Calculated properties

formula; space group; system; method; remark; result
alpha-Al2O3; -; platinum atom occupying an aluminum lattice site (Pt_Al), overall spin moment 1 μB when the defect charge is -2, 0 μB when it is -3; HSE06 + one-dimensional multiphonon theory; "one charge is never the lowest (negative U); depends on where the coupling is taken; such values missed their lab check badly, and real capture can be far faster"; "σ_n (direct multiphonon, 300 K, q = -2) 3.6e-21 cm²; σ_n (direct multiphonon, 150 K, q = -2) 2.3e-22 cm²; σ_n (direct multiphonon, 450 K, q = -2) 1.3e-20 cm²; C_n (300 K, direct multiphonon capture, defect charge q = -2 before capture) 6.8e-14 cm³/s; apparent activation energy for thermally activated electron capture, from σ_n(T) near 300 K, capture at charge -2 0.09 eV"
monoclinic ZrO2; P21/c; Ga on Zr's site next to Sc on Zr's site, charge -1, spin 1/2, about C1 symmetry, nucleus: O with 3 Zr at 2.05 to 2.20 Å, 2.73 Å from the atom with the most spin; r2SCAN on HSE06 geometries; "this charge is never the stable one; the sign means little, as η is near 1"; ¹⁷O quadrupole coupling constant 1.09 MHz
trigonal Ni2Al3; P-3m1; chlorine interstitial (Cl_i), energetically most favorable site, Cl supplied by HCl precursor, H2 given off; PBEsol on rescaled r2SCAN geometries; "not checked against measurements; the lowest interstitial has a host atom off its site, which may take a high barrier to reach; in the undisturbed crystal it would dissolve less, bind to vacancies much more strongly and perhaps move faster"; "heat of solution without zero-point correction 2.60 eV; solution energy E_sol with r²SCAN ZPE 2.60 eV"
cubic CaF2; Fm-3m; chromium interstitial (Cr_i); r2SCAN with HSE06 band edges; "a lower state may be missing; a further charge may be stable; the carriers may be the host's own; a charge may not be stable"; upper limit of the stable charge-state range 4 e
MgO; Fm-3m; B on Mg's site next to N on O's site, charge -1, spin 1/2, about Cs symmetry, nucleus: O with 5 Mg at 1.95 to 2.05 Å, 2.81 Å from the atom with the most spin; r2SCAN on HSE06 geometries; "this charge is never the stable one; in a test radical the isotropic part was over 25% off the all-electron value"; "¹⁷O Fermi contact term -33.8 MHz; anisotropic part b of the ¹⁷O hyperfine interaction (A∥ = a_iso + 2b) -4.51 MHz"
an extra B atom in amorphous Ta4N5; -; in one cell, at the highest saddle of the easiest endless path, with nearby atoms N 1.44, N 1.46, Ta 2.36, Ta 2.39, Ta 2.41, Ta 2.62, Ta 2.77 Å away, without zero-point energy; DFT (r2SCAN); "not checked against measurements; the chain of hops may not join up in DFT; for H in metallic glasses such barriers are mostly above the measured ones; a learned potential made the glass"; activation energy of permeation per B atom, w.r.t. α-rhombohedral B 2.87 eV
single Ta adatom on monolayer h-BN under 3% of biaxial tension; -; -; rev-vdW-DF2; the same calculation in r2SCAN+rVV10 missed its lab check on barriers; lowest-barrier direction's hop activation energy 0.182 eV
reaction Ir(hfac)(CO)2* → Ir(CO)2* + hfac* on Ir(111) precovered with 4.3 C2H5 per nm²; -; 1.61 nm² cell, hfac: hexafluoroacetylacetonate; r2SCAN+rVV10//rev-vdW-DF2; "the same calculation in rev-vdW-DF2 missed its lab check on clean surfaces' barriers; the barrier may be too high, as the path starts above the reactants' lowest state; the clean surface's value is doubtful"; E_TS(covered) − E_TS(clean), both relative to the gas phase 2.27 eV
γ-polytype InSe (R3m) where Cd occupies 6.25% of the In sites, dopant density 1.1 × 10²¹ cm⁻³; -; bulk layered crystal, periodic neutral dopants, site beside 3 Se and 1 In (lower half of its layer, along z), undoped r2SCAN+rVV10 lattice, site symmetry 3m, no SOC; HSE06 on r2SCAN+rVV10 geometries; "this method missed its lab check; another form is close in energy, and other methods may prefer it"; "optical band gap widening of the undoped host with the same number of holes in the rigid-band model 0.926 eV; optical effective mass of the undoped host at the same hole concentration in the rigid-band approximation 0.640 m_0; unscreened Drude plasma frequency of the pure host with equivalent rigid-band hole doping 1.51 eV"
antiferrodistortive SrTiO3; -; osmium atom occupying a titanium lattice site (Os_Ti), charge +1, spin 3/2, about C1 symmetry, nucleus: O with 1 Os at 1.93 Å, 1 Ti at 2.06 Å and 2 Sr at 2.73 to 2.75 Å, 1.93 Å from the atom with the most spin; PBEsol on HSE06 geometries; some of the distortion may be the host's own; "¹⁷O Fermi contact term -0.87 MHz; anisotropic part b of the ¹⁷O hyperfine interaction (A∥ = a_iso + 2b) 4.32 MHz; ¹⁷O quadrupole coupling constant -3.46 MHz; N↑ − N↓ in the atom's Voronoi cell 0.179 electrons"
Hf(NEtMe)4 adsorbed on Si0.5Ge0.5(100), with OH on each dimer's Si and H on its Ge, on alternate sides of the row; -; adsorbed as the whole molecule, 0.41 per square nanometre; RPBE-D3//r2SCAN+rVV10; "not checked against measurements; one random arrangement of the alloy; at best metastable, as a reacted form is lower in r2SCAN+rVV10"; E_slab+ads − E_slab − E_ads,free -0.96 eV
H interstitial in amorphous In-Nb-O (In:Nb = 5:1); -; average over sites; DD-PBE0 + transition-state theory with r2SCAN prefactors; "a learned potential made the glass; not checked against measurements; in r2SCAN it would probably ionise first at some sites"; "base-10 logarithm of the transition-state-theory rate (per second) of the lowest-barrier H hop between metal neighbors, q = -1, 100 °C 0.2; base-10 logarithm of the transition-state-theory rate (per second) of the lowest-barrier H hop between metal neighbors, q = -1, 250 °C 3.8; base-10 logarithm of the transition-state-theory rate (per second) of the lowest-barrier H hop between metal neighbors, q = -1, 400 °C 5.8"
gas-phase reaction Ni(OAc)2 → Ni(OAc) + OAc; -; -; a collision-limit estimate on ωB97M-V//PBE0-D3(BJ); "not checked against measurements; a ground state's spin is unsure"; "upper-limit estimate of log10(k_∞ / s⁻¹) at T = 200 °C -26.6; upper-limit estimate of log10(k_∞ / s⁻¹) at T = 300 °C -18.7; upper-limit estimate of log10(k_∞ / s⁻¹) at T = 400 °C -13.1"
amorphous gallium zinc oxide with an atomic Ga:Zn ratio of 5:1; -; "Zn atom (bonded to 4 O; 3.58 Å from the defect) at an O vacancy holding one H (charge +1; as H on metal; the missing O was bonded to 3 Ga; nearest metals Ga at 1.9 Å, Ga at 2.0 Å, Ga at 2.1 Å, Ga at 3.0 Å and Ga at 3.5 Å)"; LAK on r2SCAN geometries; "such values missed their lab check; a learned potential made the glass"; zinc-67 quadrupolar coupling C_Q -26.9 MHz
OAc⁻ formation from gaseous Fe(OAc)3 by electron-induced ion-pair dissociation, leaving Fe(OAc)2⁺; -; -; B2GP-PLYP-D3(BJ)//ωB97X-D3(BJ); not checked against measurements; 0 K thermochemical threshold energy 7.91 eV
rutile GeO2; -; complex formed by a nitrogen atom occupying an oxygen lattice site and a hydrogen interstitial (N_O–H_i), charge +1, Cs symmetry, atom: the defect's H, with 1 O as neighbours; DFT (r2SCAN); -; "H···O distance to the nearest acceptor that the O–H bond points toward 1.91 Å; R(O···O) to the nearest acceptor faced by the O–H group 2.89 Å; ∠O–H···O (nearest acceptor faced by O–H) 171 deg"
the gas-phase reaction Fe(CO)4(CNMe) → Fe(CO)3(CNMe) + CO; -; CNMe: methyl isocyanide; a collision-limit estimate on ωB97M-V//PBE0-D3(BJ); "not checked against measurements; unsure, as CCSD(T) disagrees; a ground state's spin is unsure"; "upper-limit estimate of log10(k_∞ / s⁻¹) at T = 200 °C 5.4; upper-limit estimate of log10(k_∞ / s⁻¹) at T = 300 °C 8.0; upper-limit estimate of log10(k_∞ / s⁻¹) at T = 400 °C 9.7"
amorphous indium zinc oxide with an atomic In:Zn ratio of 2:1; -; "O atom (of a hydroxyl; neighbours In at 2.19 Å (which has 5 O), In at 2.28 Å (6 O), In at 2.32 Å (5 O); H at 0.978 Å; 0.98 Å from the defect) at interstitial H (charge -1; as a hydroxyl; nearest metals In at 2.4 Å, In at 2.7 Å, In at 2.7 Å, In at 3.3 Å and In at 3.4 Å)"; DFT (r2SCAN); "not checked against measurements; a learned potential made the glass; it may ionize in a larger cell; metals trap two of the electrons, and in HSE06 such forms are almost never as stable as charge +1; without the cell's charged background, about 0.2 eV higher per unit of positive charge; with the core hole its sign may differ"; "initial-state O 1s binding energy relative to the average for oxygen in the defect-free film 1.05 eV; initial-state O 1s core-level binding energy shift relative to the same atom in the defect-free structure 1.61 eV"
amorphous indium zinc oxide with an atomic In:Zn ratio of 1:1; -; O atom (neighbours In at 2.12 Å (which has 5 O), In at 2.14 Å (6 O), In at 2.16 Å (5 O)), defect-free quenched configuration #7, spectral broadening 1 eV, measured ZnO peak used as the energy calibration standard; r2SCAN with a full core hole; "such values missed their lab check; a learned potential made the glass"; "O K-edge absorption threshold (taken at a cross-section of 0.25 Mb) 531.00 eV; center of gravity of the O K-edge absorption from 528 to 548 eV 538.02 eV; location of the 1st of 3 maxima in the O K-edge absorption cross-section 532.8 eV; energy of the 2nd of 3 peaks in the O K-edge XANES 536.6 eV; position of the 3rd of 3 oxygen K-edge X-ray absorption peaks 539.7 eV"
cubic PtAl2; Fm-3m; boron interstitial (B_i), B kicks out one Pt and occupies its site, B2H6 and H2 partial pressures of 1 bar each, neglecting compound formation; DFT (r2SCAN); "not checked against measurements; the lowest interstitial has a host atom off its site, which may take a high barrier to reach; in the undisturbed crystal it would dissolve less, bind to vacancies much more strongly and perhaps move faster; beyond the dilute limit, so only a formal value"; log₁₀ c_eq (dissolved B atoms per host atom, T = 800 °C) -0.4
decomposition of H2O* to OH* + H* on Ru/Si-terminated RuSi(110) in the CsCl structure type, preloaded with 13.4 O/nm²; -; supercell area of 0.97 nm²; rev-vdW-DF2; "the layer has a lower arrangement that the search missed; the surface itself rearranges; the layer rearranges into a higher form than its reference, and a lower one may exist; may include a further rebuilding of the surface"; "transition-state O–H bond length for the bond being broken 1.23 Å; modulus of the imaginary harmonic frequency of the transition structure on a rigid slab 911 cm^-1; net Bader charge of the adsorbate at the transition state -0.31 e; zero-point vibrational energy correction to the forward reaction barrier -0.19 eV"
aqueous cleavage of the Si-P bond of SiF3-PH2 (a cluster model of phosphorus-doped silicon) by HF; -; explicit solvation by 3 further H2O, 1 mol dm⁻³ etchant, by an associative mechanism; r2SCAN-D4/SMD//B3LYP-D4; this method missed its lab check; "ΔG‡(25 °C, largest rise from reactants or any earlier minimum) 33.3 kJ/mol; log10(k_Eyring/s⁻¹) per bond at 25 °C with 1 mol/L etchant 7.0"
a-InGaZnO4; -; "In atom (bonded to 6 O; 3.53 Å from the defect) at interstitial H (charge -1; as H on metal; nearest metals Zn at 1.6 Å, In at 1.9 Å, Zn at 2.5 Å, Ga at 3.5 Å and Ga at 3.5 Å)"; HSE06 on r2SCAN geometries; "such values missed their lab check, which had only other elements; a learned potential made the glass; usually not the lowest form at this charge"; indium-115 quadrupolar coupling C_Q 239 MHz
amorphous W72B18N10 (a-W72B18N10); -; from a melt-quench simulation; DFT (PBEsol); a learned potential made the glass; "minimum N–N nearest-neighbour separation 2.48 Å; shortest d(N–B) 2.39 Å; shortest d(N–W) 1.96 Å; minimum B–B nearest-neighbour separation 1.69 Å; shortest d(B–W) 2.09 Å; minimum W–W nearest-neighbour separation 2.48 Å"